Computed values

crystal	case	method	remark	result
gaseous PbOF	name: fluorooxolead	B2GP-PLYP-D3(BJ)//ωB97X-D3(BJ)	not checked against measurements	vertical ionization energy 10.63 eV; vertical electron affinity 2.76 eV; adiabatic electron affinity 3.04 eV; anion vertical detachment energy 3.43 eV
gaseous ReH	name: rhenium monohydride	ωB97M-V//ωB97X-D3(BJ)	not checked against measurements	vertical ionization energy 7.61 eV; adiabatic ionization energy 7.61 eV; vertical electron affinity 0.64 eV; adiabatic electron affinity 0.74 eV
gaseous Ta(NEtMe)	name: (ethylmethylamido)tantalum	r²SCAN-D4//ωB97X-D3(BJ)	not checked against measurements; not a one-electron transition, so may not be a spectrum's first strong band	vertical ionization energy 6.39 eV
gaseous FeCl2(CO)	name: carbonyldichloroiron	B2GP-PLYP-D3(BJ)//ωB97X-D3(BJ)	not checked against measurements	vertical ionization energy 9.75 eV; adiabatic ionization energy 9.53 eV
gaseous GaMe2(OSiH3)	name: dimethyl(siloxo)gallium	B2GP-PLYP-D3(BJ)//ωB97X-D3(BJ)	not checked against measurements	vertical ionization energy 9.91 eV; adiabatic ionization energy 9.08 eV; adiabatic electron affinity 0.22 eV; anion vertical detachment energy 1.27 eV
gaseous BCl2(NHMe)	name: dichloro(methylamino)borane	B2GP-PLYP-D3(BJ)//ωB97X-D3(BJ)	-	vertical ionization energy 10.16 eV
gaseous OsOF3	name: trifluorooxoosmium	CCSD(T)//ωB97X-D3(BJ)	not checked against measurements	vertical ionization energy 11.37 eV; adiabatic ionization energy 10.70 eV; vertical electron affinity 3.06 eV; adiabatic electron affinity 3.57 eV; anion vertical detachment energy 3.83 eV
gaseous Ti(NMe2)(OH)	name: (dimethylamido)(hydroxo)titanium	r²SCAN-D4//ωB97X-D3(BJ)	not checked against measurements	vertical ionization energy 6.31 eV; adiabatic ionization energy 6.14 eV; vertical electron affinity 0.16 eV; adiabatic electron affinity 0.23 eV; anion vertical detachment energy 0.27 eV